Computed values

LDA predicts that Ta₂CoIrGe₂ (Pmc2₁) has an average DOS within approximately ±0.4 eV of the Fermi level of 0.461 states/eV per atom.

HSE12s predicts that ZrNiCuZn (F4̄3m) has an average DOS within approximately ±0.4 eV of the Fermi level of 0.594 states/eV per atom.

r2SCAN+SOC gives Sr₂SnSb₂ (P4/mbm) (remark: doubtful) an average DOS within approximately ±0.2 eV of the Fermi level of 0.559 states/eV per atom.

SOGGA predicts that Na₂LiRh₃S₆ (R3̄) has a bulk elastic modulus of 76 GPa.

r2SCAN gives YFe₄Ge₂ (100) (P4₂/mnm) (3.6 Å slab) an average DOS within approximately ±0.2 eV of the Fermi level of 0.833 states/eV per atom, a spin polarization P close to the Fermi level of -31.77 % and a largest single-site spin moment (m_max) of 2.796 μ_B.

HSE06 predicts that ordered PbSe₀.₅Te₀.₅ (100) (Pmn2₁) (11.1 Å slab) has a specific surface energy of 0.31 J/m^2.

r2SCAN gives Zr3TaW8 (P3m1) an average DOS within approximately ±0.4 eV of the Fermi level of 0.499 states/eV per atom, a Hill shear modulus of 91.12 GPa, a polycrystalline Young's modulus (Hill) of 241.7 GPa, a mixing enthalpy with respect to P63/mmc TaW₂ and P63/mmc ZrW₂ of -8.349 meV/atom, a Poisson's ratio νH in the Hill approximation of 0.326 and a vL (polycrystal) of 4.918 km s⁻¹.

LDA predicts that VCrCl₄I₂ (C2/m) (remark: not the ground state) has a total magnetic moment per atom of 0.50 Bohr magnetons per atom.

PET-MAD-S 1.6 (machine-learned potential) predicts that Sr2AuCu (P21/m) (remark: without LO-TO splitting) has a maximum zone-center phonon frequency (no LO-TO splitting) of 134 1/cm.

HSEsol predicts that TiAlV₂C₄ (010) (C2/m) (5.9 Å slab) has a theoretical Eg of 0.00 eV.

HSE06 gives the V_Pb⁰ defect (site 2 of 3) in Pb₃SnSSe₃ (R3m) (calculated in a cell of 32 atoms) a theoretical widest band gap in the vicinity of the Fermi level of 0.438 eV and a theoretical HOMO-LUMO energy gap ΔEHL of 0.438 eV.

PBEsol+D3(BJ) predicts that MgH₂OCl₂ (001) (Pnma) (5.6 Å slab) (remark: doubtful: it includes the strain energy of another functional's geometry) has a specific surface energy of 0.63 J/m^2.

GAM predicts that Ba8Sr3CaN4Bi4 (I4/mmm) has a cell volume per atom of 34.3 Å^3/atom.

PBEsol+SOC gives the (0001) surface of Au2Cu3 (R-3m) (14.3 Å film) a vacuum work function of 4.66 eV.

r2SCAN predicts that the Zn_Al defect (site 1 of 2) in Ba₂AlTaO₆ (barium aluminum tantalate) (R3̄m) (1/4 substitution) has a total magnetic moment per cell of 1 μ_B and a largest single-site spin moment (m_max) of 0.104 μ_B.

PET-OMat-S (machine-learned potential) gives Li₃AcAs₂ (C2/m) a bulk elastic modulus of 48 GPa.

r2SCAN+rVV10 predicts that Y₆Zn₅Sn (C2/m) has an average DOS within approximately ±0.4 eV of the Fermi level of 0.658 states/eV per atom.

vdW-DF3-opt2 gives SrP₂ (001) (P2₁/c) (8.9 Å slab) (remark: doubtful: it includes the strain energy of another functional's geometry) a specific surface energy of 0.82 J/m^2.

rVV10 predicts that the Hf_U defect in U₂N₃ (uranium sesquinitride) (P3̄m1) (1/12 substitution) has an average DOS within approximately ±0.4 eV of the Fermi level of 1.130 states/eV per atom, a spin polarization P close to the Fermi level of 75.96 %, a total magnetic moment per cell of 16 μ_B and a largest single-site spin moment (m_max) of 1.218 μ_B.

HSE06 predicts that the V_Ag⁰ defect (4-fold site) in Ag₃As₂O₈ (P1̄) (26-atom supercell, elemental reference states) (remark: doubtful: it includes the strain energy of another functional's geometry) has an E_f of 2.16 eV.

PBEsol predicts that ZrNbNO₃ (P2₁) has a formation energy of -2.64 eV/atom.

r2SCAN+D3(BJ)-ATM predicts that the V_Ga⁰ defect (site 1 of 3) in ordered Ga₀.₅Al₀.₅As (P3m1) (48-atom supercell, elemental reference states) (remark: doubtful: it includes the strain energy of another functional's geometry) has an E_f of 3.79 eV.

PBEsol gives the Zr_Ta⁰ defect in ZrTa₂ (Fd3̄m) (calculated in a cell of 24 atoms) an average DOS within approximately ±0.4 eV of the Fermi level of 1.685 states/eV per atom.

PBEsol gives Nb₂W₅ (0001) (R3̄m) (12.9 Å slab) an average DOS within approximately ±0.2 eV of the Fermi level of 0.689 states/eV per atom.